DFT results

Cu<sub>2</sub>Mg<sub>2</sub>P<sub>4</sub>Sr<sub>3</sub> [#164] by r2SCAN meta-GGA => electron occupation of the 3d subshell per copper atom 9.8, copper 3d band centre (filled states only, valence band top at zero) -3.15 eV, electron occupation of the 3p subshell per phosphorus atom 4.8, phosphorus 3p band centre (filled states only, valence band top at zero) -2.89 eV
Cu<sub>2</sub>PtSc<sub>6</sub> [#71] by r2SCAN meta-GGA => electron occupation of the 3d subshell per scandium atom 1.9, centroid of the occupied Sc 3d PDOS (E<sub>F</sub> = 0) -1.44 eV, electron occupation of the 5d subshell per platinum atom 8.9, centroid of the occupied Pt 5d PDOS (E<sub>F</sub> = 0) -3.80 eV, electron occupation of the 3d subshell per copper atom 9.7, centroid of the occupied Cu 3d PDOS (E<sub>F</sub> = 0) -3.57 eV
O<sub>6</sub>PaTeTl [#163] by r2SCAN meta-GGA => electron occupation of the 5f subshell per protactinium atom 1.4, protactinium 5f band centre (filled states only, valence band top at zero) -2.12 eV, electron occupation of the 5s subshell per tellurium atom 0.7, tellurium 5s band centre (filled states only, valence band top at zero) -9.75 eV, electron occupation of the 5p subshell per tellurium atom 1.2, tellurium 5p band centre (filled states only, valence band top at zero) -5.59 eV
CoCu<sub>3</sub>La<sub>4</sub> [#25] by r2SCAN meta-GGA => electron occupation of the 5d subshell per lanthanum atom 2.4, centroid of the occupied La 5d PDOS (E<sub>F</sub> = 0) -1.71 eV, electron occupation of the 4f subshell per lanthanum atom 0.2, centroid of the occupied La 4f PDOS (E<sub>F</sub> = 0) -1.46 eV, electron occupation of the 3d subshell per cobalt atom 7.8, centroid of the occupied Co 3d PDOS (E<sub>F</sub> = 0) -1.80 eV
HLi<sub>3</sub>O<sub>4</sub>Te [#11] by r2SCAN+rVV10 => electron occupation of the 1s subshell per hydrogen atom 0.3, hydrogen 1s band centre (filled states only, valence band top at zero) -4.85 eV, electron occupation of the 5s subshell per tellurium atom 1.2, tellurium 5s band centre (filled states only, valence band top at zero) -7.97 eV, electron occupation of the 5p subshell per tellurium atom 2.0, tellurium 5p band centre (filled states only, valence band top at zero) -3.93 eV
Ir<sub>4</sub>La<sub>3</sub>Zn<sub>4</sub> [#71] by r2SCAN meta-GGA => electron occupation of the 3d subshell per zinc atom 9.9, centroid of the occupied Zn 3d PDOS (E<sub>F</sub> = 0) -7.20 eV
Au<sub>3</sub>In<sub>4</sub>Sr<sub>2</sub>Zn [#115] by r2SCAN meta-GGA => electron occupation of the 5p subshell per indium atom 2.6, centroid of the occupied In 5p PDOS (E<sub>F</sub> = 0) -2.63 eV
BaO<sub>8</sub>TeV<sub>2</sub> [#12] by r2SCAN meta-GGA => electron occupation of the 5p subshell per barium atom 5.9, barium 5p band centre (filled states only, valence band top at zero) -11.67 eV, electron occupation of the 3d subshell per vanadium atom 3.0, vanadium 3d band centre (filled states only, valence band top at zero) -4.24 eV, electron occupation of the 5s subshell per tellurium atom 1.6, tellurium 5s band centre (filled states only, valence band top at zero) -8.29 eV
Li<sub>8</sub>PuS<sub>6</sub> [#148] by r2SCAN meta-GGA => electron occupation of the 6d subshell per plutonium atom 2.5, electron occupation of the 5f subshell per plutonium atom 5.0, plutonium 5f band centre (filled states only, valence band top at zero) -1.26 eV, electron occupation of the 3p subshell per sulfur atom 5.1, sulfur 3p band centre (filled states only, valence band top at zero) -1.80 eV
Ag<sub>2</sub>AlIn [#12] by r2SCAN meta-GGA => electron occupation of the 4d subshell per silver atom 9.8, centroid of the occupied Ag 4d PDOS (E<sub>F</sub> = 0) -5.38 eV, electron occupation of the 5s subshell per indium atom 1.2, centroid of the occupied In 5s PDOS (E<sub>F</sub> = 0) -5.69 eV, electron occupation of the 5p subshell per indium atom 2.3, centroid of the occupied In 5p PDOS (E<sub>F</sub> = 0) -3.72 eV
LiPu<sub>2</sub>S<sub>4</sub>Sc [#10] by r2SCAN meta-GGA => electron occupation of the 3d subshell per scandium atom 1.7, electron occupation of the 6d subshell per plutonium atom 2.1, electron occupation of the 5f subshell per plutonium atom 5.5, centroid of the occupied Pu 5f PDOS (E<sub>F</sub> = 0) -1.08 eV, electron occupation of the 3p subshell per sulfur atom 4.6, centroid of the occupied S 3p PDOS (E<sub>F</sub> = 0) -4.40 eV
Ta4Ni4Ir5 [I4/m] by r2SCAN meta-GGA => electron occupation of the 5d subshell per tantalum atom 3.9, centroid of the occupied Ta 5d PDOS (E<sub>F</sub> = 0) -3.53 eV, electron occupation of the 3d subshell per nickel atom 8.8, centroid of the occupied Ni 3d PDOS (E<sub>F</sub> = 0) -2.00 eV, electron occupation of the 5d subshell per iridium atom 7.9, centroid of the occupied Ir 5d PDOS (E<sub>F</sub> = 0) -3.72 eV
V4CNS2 [P-3m1] by r2SCAN meta-GGA => electron occupation of the 3d subshell per vanadium atom 3.7, centroid of the occupied V 3d PDOS (E<sub>F</sub> = 0) -2.74 eV, electron occupation of the 2p subshell per carbon atom 3.3, centroid of the occupied C 2p PDOS (E<sub>F</sub> = 0) -4.59 eV, electron occupation of the 2p subshell per nitrogen atom 4.2, centroid of the occupied N 2p PDOS (E<sub>F</sub> = 0) -5.59 eV
Rb2ZrMo3O12 [C2/c] by r2SCAN meta-GGA => electron occupation of the 2p subshell per oxygen atom 4.8, oxygen 2p band centre (filled states only, valence band top at zero) -1.75 eV
thallium(I) phosphate [#173] by r2SCAN meta-GGA => electron occupation of the 6s subshell per thallium atom 1.7, thallium 6s band centre (filled states only, valence band top at zero) -3.26 eV, electron occupation of the 6p subshell per thallium atom 0.7, thallium 6p band centre (filled states only, valence band top at zero) -2.98 eV, electron occupation of the 3p subshell per phosphorus atom 1.1, phosphorus 3p band centre (filled states only, valence band top at zero) -5.40 eV
Ag<sub>3</sub>Ba<sub>2</sub>Sn<sub>4</sub>Zn [#115] by r2SCAN meta-GGA => electron occupation of the 5s subshell per tin atom 1.7, centroid of the occupied Sn 5s PDOS (E<sub>F</sub> = 0) -7.17 eV, electron occupation of the 5p subshell per tin atom 3.4, centroid of the occupied Sn 5p PDOS (E<sub>F</sub> = 0) -2.28 eV
IrSe<sub>6</sub>V<sub>2</sub> [#2] by r2SCAN+rVV10 => electron occupation of the 5d subshell per iridium atom 7.6, centroid of the occupied Ir 5d PDOS (E<sub>F</sub> = 0) -3.34 eV, electron occupation of the 3d subshell per vanadium atom 3.8, centroid of the occupied V 3d PDOS (E<sub>F</sub> = 0) -2.18 eV, electron occupation of the 4p subshell per selenium atom 4.3, centroid of the occupied Se 4p PDOS (E<sub>F</sub> = 0) -3.20 eV
CrNi<sub>4</sub>Sc [#216] by r2SCAN meta-GGA => electron occupation of the 3d subshell per scandium atom 2.0, centroid of the occupied Sc 3d PDOS (E<sub>F</sub> = 0) -2.37 eV, electron occupation of the 3d subshell per chromium atom 5.0, centroid of the occupied Cr 3d PDOS (E<sub>F</sub> = 0) -1.69 eV, electron occupation of the 3d subshell per nickel atom 8.8, centroid of the occupied Ni 3d PDOS (E<sub>F</sub> = 0) -2.09 eV
Pt<sub>9</sub>SrY<sub>2</sub> [#166] by r2SCAN meta-GGA => electron occupation of the 4d subshell per yttrium atom 2.0, centroid of the occupied Y 4d PDOS (E<sub>F</sub> = 0) -3.38 eV, electron occupation of the 5d subshell per platinum atom 9.0, centroid of the occupied Pt 5d PDOS (E<sub>F</sub> = 0) -3.43 eV
Au<sub>3</sub>GeMg [#2] by r2SCAN meta-GGA => electron occupation of the 5d subshell per gold atom 9.7, centroid of the occupied Au 5d PDOS (E<sub>F</sub> = 0) -4.93 eV, electron occupation of the 4s subshell per germanium atom 1.8, centroid of the occupied Ge 4s PDOS (E<sub>F</sub> = 0) -8.41 eV, electron occupation of the 4p subshell per germanium atom 3.1, centroid of the occupied Ge 4p PDOS (E<sub>F</sub> = 0) -4.18 eV
LaNi<sub>2</sub>Zr [#123] by r2SCAN meta-GGA => electron occupation of the 5d subshell per lanthanum atom 2.5, centroid of the occupied La 5d PDOS (E<sub>F</sub> = 0) -1.86 eV, electron occupation of the 4f subshell per lanthanum atom 0.2, centroid of the occupied La 4f PDOS (E<sub>F</sub> = 0) -1.31 eV, electron occupation of the 4d subshell per zirconium atom 3.2, centroid of the occupied Zr 4d PDOS (E<sub>F</sub> = 0) -2.49 eV
Al<sub>5</sub>Mg<sub>3</sub> [#194] by r2SCAN meta-GGA => electron occupation of the 3p subshell per aluminum atom 2.6, centroid of the occupied Al 3p PDOS (E<sub>F</sub> = 0) -3.50 eV
C<sub>28</sub>H<sub>26</sub>N<sub>4</sub>S<sub>4</sub> [#2] by r2SCAN+rVV10 => electron occupation of the 2p subshell per carbon atom 2.8, carbon 2p band centre (filled states only, valence band top at zero) -4.88 eV, electron occupation of the 1s subshell per hydrogen atom 0.7, hydrogen 1s band centre (filled states only, valence band top at zero) -4.46 eV, electron occupation of the 2p subshell per nitrogen atom 3.5, nitrogen 2p band centre (filled states only, valence band top at zero) -3.89 eV
InRh<sub>6</sub>Y<sub>12</sub> [#204] by r2SCAN meta-GGA => electron occupation of the 5p subshell per indium atom 2.7, centroid of the occupied In 5p PDOS (E<sub>F</sub> = 0) -1.35 eV